| Crystal | Symmetry | Method | Energy of formation [eV/atom] |
|---|---|---|---|
| NbTaTiHfCN₃ | Pmmm | r2SCAN meta-GGA | -1.36 |